{"formula": "amorphous In-Ga-Zn-O (In:Ga:Zn = 5:1:3)", "case": "In atom (bonded to 5 O and 1 H; to 6 O without the defect; 1.89 Å from the defect) at an O vacancy with one H 2.5 Å away (charge -1; as H on metal; the missing O was bonded to 2 In, 1 Ga and 1 Zn; the metals nearest to the vacant site are In at 1.8 Å, In at 1.9 Å, In at 2.7 Å, In at 3.3 Å and Ga at 3.6 Å)", "xc": "HSE06 on r2SCAN geometries", "remark": "such values missed their lab check, which had only other elements; a learned potential made the glass; it may ionize in a larger cell; metals trap two of the electrons, and in HSE06 such forms are almost never as stable as charge +1", "quadrupole coupling C_Q of ¹¹⁵In [MHz]": 192}
{"formula": "monoclinic HfO2", "case": "interstitial Cu paired with Zr on the Hf site, charge -1, atom: O with 1 Cu at 2.02 Å, 2 Hf at 2.08 to 2.15 Å, 1 Zr at 2.17 Å and 1 O at 2.55 Å, 2.0 Å from the defect", "xc": "DFT (r2SCAN)", "Bader charge of O (ground state) [e]": -1.27, "change in the Bader charge of O (from the perfect crystal) [e]": 0.03}
{"formula": "Ta in place of one Co atom 1.9 Å below the Co/Si-terminated CoSi2(110) surface", "case": "Ta relaxes off the site", "xc": "r2SCAN+rVV10 on rescaled rev-vdW-DF2 geometries", "remark": "the same calculation in rev-vdW-DF2 missed its lab check on pure metals; metastable, as the impurity lies lower away from the site; reference state: metastable, as the impurity lies lower away from the site", "segregation energy (from the like site 3.8 Å deep, negative if this site is favored) [eV]": -0.83}
{"formula": "MoF6/hexagonal La2O3(0001) (clean)", "case": "coverage 0.83 per nm², reacted: split into MoOF5 (with O from the surface, on La) and F (on La), 1 Mo-F bond opened", "xc": "ωB97M-V//r2SCAN+rVV10", "remark": "not checked against measurements; other products may be lower", "reactive adsorption energy from the gas (negative if exothermic) [eV]": -4.30}
{"formula": "monoclinic Ga2O3", "case": "Zn on the Ga site paired with Cl on the O site, charge +1, spin 1/2, on the Ga site with 4 O at a mean 1.84 Å and the O site with 3 Ga at a mean 1.91 Å, about C1 symmetry, nucleus: O with 3 Ga at 1.88 to 2.08 Å, 2.34 Å from the atom with the most spin", "xc": "hybrid DFT (HSE06)", "principal ¹⁷O hyperfine value (smallest in size) [MHz]": -7.97, "principal ¹⁷O hyperfine value (middle in size) [MHz]": -8.13, "principal ¹⁷O hyperfine value (largest in size) [MHz]": -167, "core-polarization part of the isotropic ¹⁷O hyperfine coupling [MHz]": 45.6}
{"formula": "amorphous indium gallium oxide with an atomic In:Ga ratio of 3:1", "case": "In atom (bonded to 6 O; 2.66 Å from the defect) at interstitial H (charge -1; as a hydroxyl; nearest metals Ga at 2.4 Å, In at 2.4 Å, In at 2.5 Å, In at 2.7 Å and In at 3.5 Å)", "xc": "LAK on r2SCAN geometries", "remark": "such values missed their lab check, which had only other elements; a learned potential made the glass; metals trap two of the electrons, and in HSE06 such forms are almost never as stable as charge +1; includes a lasting rearrangement of the glass", "quadrupole coupling C_Q of ¹¹⁵In [MHz]": 201}
{"formula": "AlN", "sg": "P6_3mc", "case": "interstitial C at the core of the pure screw threading dislocation with b = [0001], pure screw, b = [0001] along its own line, minimum-energy core found, single defect in a cell 10.0 Å long along the line", "xc": "DFT (r2SCAN)", "distance from C to its nearest atom (in the bulk, charge 0) [Å]": 1.31, "Löwdin charge of C (in the bulk, charge 0) [e]": -0.50, "Hirshfeld moment of C (in the bulk, charge 0) [μB]": 0.67, "relaxation volume (in the bulk, charge 0) [Å³]": 13.1}
{"formula": "GaN", "case": "native N interstitial paired with In on the Ga site, net magnetization 2 μB (q = +1), 1 μB (q = 0), metastable geometry for q = 0", "xc": "HISS", "remark": "the pair isn't bound at some charges; such values missed their lab check", "relaxation energy (charge +1, from the geometry of charge 0) [eV]": 1.14, "Huang Rhys factor (charge +1, from the geometry of charge 0)": 36, "effective phonon energy (charge +1, along the +1/0 configuration coordinate) [meV]": 29, "relaxation energy (charge 0, from the geometry of charge +1) [eV]": 0.91, "Huang Rhys factor (charge 0, from the geometry of charge +1)": 23, "effective phonon energy (charge 0, along the +1/0 configuration coordinate) [meV]": 35}
{"formula": "SiH3Cl(a) → SiH3(a) + Cl(a) on Si-terminated TaSi2(10-12) predosed to a coverage of 7.9 Br atoms/nm²", "case": "A = 1.53 nm²", "xc": "RPBE//rev-vdW-DF2", "remark": "not checked against measurements; the surface itself rearranges; an adsorbed state may be short-lived; the layer rearranges into a lower form than its reference; the layer has a lower arrangement that the search missed; may include a further rebuilding of the surface", "reaction energy (each species adsorbed separately) [eV]": 2.18}
{"formula": "bare rutile GeO2(110)", "case": "etch step Br2(g) → Br (on 1 Ge) + Br (on 1 O) (Br2 breaking its Br-Br bond), 1.07 nm² cell", "xc": "r2SCAN+rVV10", "remark": "sensitive to the slab's thickness", "computed gap of the thin slab with its surface states (before the step) [eV]": 2.26, "computed gap of the thin slab with its surface states (with the products adsorbed) [eV]": 1.65}
{"formula": "bare Ir(111)", "case": "ordered monolayer of the carboxylic acid C11H5F17O2 (R-COOH → RCOO* + ½ H2, R = 1H,1H,2H,2H-perfluorodecyl), 2.62 molecules per nm², 1 per cell", "xc": "rev-vdW-DF2", "remark": "not checked against measurements", "work function of the uncoated surface [eV]": 5.79}
{"formula": "gaseous Nb(tBu)F4⁻", "case": "doublet, anion of: (tert-butyl)tetrafluoroniobium", "xc": "ωB97X-D3(BJ)", "lowest Hirshfeld spin population on one F atom": 0.01, "highest Hirshfeld spin population on one F atom": 0.06}
{"formula": "reactant complex of the gas-phase abstraction Ir(EtCp)(CO)2 + Cl → Ir(cyclo[C(CH2CH2)CHCHCHCH])(CO)2 + HCl", "case": "spin doublet", "xc": "PBE0-D3(BJ)//ωB97X-D3(BJ)", "remark": "not checked against measurements", "enthalpy at 298 K relative to the separated reactants [kJ/mol]": -136.0}
{"formula": "Re", "sg": "P6_3/mmc", "case": "unsupported 1.19-nm-thick nanosheet with (10-10) faces, made, slab of 10 atomic layers cleaved to leave Re 0.80 Å above the underlying plane on each face", "xc": "DFT (r2SCAN)", "remark": "not checked against measurements", "excess energy over the bulk crystal (0 K) [eV/atom]": 0.470, "excess energy per nominal surface area (0 K) [J/m²]": 3.06}
{"formula": "H-covered Ge(001)-2×1", "case": "reaction GeH3SiH3(g) + H* → GeH3* + SiH4(g) (exchange with a surface group; the two bonds swap partners) at a surface Sn atom next to Ge, 2.56 nm² cell", "xc": "transition-state theory on rev-vdW-DF2//r2SCAN+rVV10", "remark": "not checked against measurements", "log10 of the rate of crossing the barrier in s⁻¹ (from the gas at 1 Torr, per free site, 300 °C)": -8.5, "log10 of the rate of crossing the barrier in s⁻¹ (from the gas at 1 Torr, per free site, 400 °C)": -6.9, "log10 of the rate of crossing the barrier in s⁻¹ (from the gas at 1 Torr, per free site, 500 °C)": -5.7, "log10 of the rate constant of crossing the barrier in s⁻¹ (from the adsorbed state, 300 °C)": 0.3, "log10 of the rate constant of crossing the barrier in s⁻¹ (from the adsorbed state, 400 °C)": 2.2, "log10 of the rate constant of crossing the barrier in s⁻¹ (from the adsorbed state, 500 °C)": 3.6}
{"formula": "cristobalite-like GeSe2", "sg": "I-42d", "case": "F on the Se site", "xc": "r2SCAN+rVV10", "unpaired electrons (charge -3)": 0.0}
{"formula": "SiMe3(NMe2) adsorbed on bare β-Si3N4(10-10)", "case": "undissociated, 0.76 molecules/nm²", "xc": "RPBE-D3//r2SCAN+rVV10", "remark": "not checked against measurements; a bond of the surface opens", "adsorption energy (negative if bound) [eV]": -2.88}
{"formula": "amorphous HfO2 on amorphous InGaZn4O7", "case": "O atom (bonded to 1 H at 0.98 Å, 1 Ga at 1.99 Å and 1 In at 2.20 Å; bonded to the added H; 5.3 Å into the amorphous InGaZn4O7 from the interface) at Al on Zn's site with added H (charge +2; 3.6 Å into the amorphous InGaZn4O7 from the interface) in a stack", "xc": "HSE06 ΔSCF", "remark": "atoms' shifts narrowly missed their lab check; one small model of the interface", "core-level O 1s binding-energy shift (relative to the same atom without the defect) [eV]": 2.43}
{"formula": "amorphous In-Ga-Zn oxide (In:Ga:Zn = 1:3:6)", "case": "Ga atom (bonded to 4 O; 3.26 Å from the defect) at an O vacancy (charge +2; the missing O was bonded to 2 Ga and 1 Zn; nearest metals Ga at 1.6 Å, Ga at 2.0 Å, Zn at 2.4 Å, Ga at 3.3 Å and Zn at 3.3 Å)", "xc": "DFT (r2SCAN)", "remark": "not checked against measurements; a learned potential made the glass; includes a lasting rearrangement of the glass; without the cell's charged background, about 0.2 eV higher per unit of positive charge; with the core hole its sign may differ", "initial-state Ga 1s binding-energy shift (relative to its element's mean in the defect-free film) [eV]": 0.74, "initial-state Ga 1s binding-energy shift (relative to the same atom without the defect) [eV]": 0.20}
{"formula": "F dopant at the O site of amorphous In-Ga-O with cation ratio In:Ga = 1:5", "case": "O site originally coordinated by three Ga at 1.85, 1.85 and 1.89 Å, Fermi level at the CBM, relative to ½F2 and ½O2", "xc": "hybrid DFT (HSE06)", "remark": "a learned potential made the glass; not checked against measurements; one site in one model; includes a lasting rearrangement of the glass", "formation energy (charge +1) [eV]": 0.06}
{"formula": "gaseous CHFCl2", "case": "name: dichlorofluoromethane", "xc": "G0W0@ωB97X-D3(BJ)//ωB97X-D3(BJ)", "binding energy of occupied level 7 (counted from the highest, with levels of like energy grouped) [eV]": 19.2}
{"formula": "Si", "case": "native Si interstitial paired with Bi on a lattice site, net magnetization 1 μB (q = +2), 0 μB (q = +1), metastable geometry for q = +1", "xc": "HISS", "remark": "one charge is never the lowest (negative U); it has rearranged away from the named sites; the pair isn't bound at some charges", "mass-weighted displacement ΔQ between the charge states (+2/+1) [amu^½ Å]": 2.82, "largest displacement of an atom between the charge states (+2/+1) [Å]": 0.48}
{"formula": "ZnTe (F-43m) at a substitutional Cu doping level of 5.6×10²⁰ cm⁻³ (Zn-site dopant fraction x = 3.12%)", "case": "ordered doping with neutral centers, lattice parameters constrained to undoped r2SCAN+rVV10 values, excluding spin-orbit coupling", "xc": "LAK on r2SCAN geometries", "remark": "not checked against measurements", "Fermi level below the valence band edge (undoped host with as many holes in rigid bands) [eV]": 0.161, "density of states at the Fermi level (undoped host with as many holes in rigid bands) [per eV per cm³]": 5.2e+21}
{"formula": "WN", "sg": "Pm-3m", "case": "diffusion of interstitial K", "xc": "RPBE on r2SCAN geometries", "remark": "not checked against measurements", "migration barrier (in all three dimensions) [eV]": 3.70, "solution energy at the highest saddle (against bulk K) [eV]": 10.27}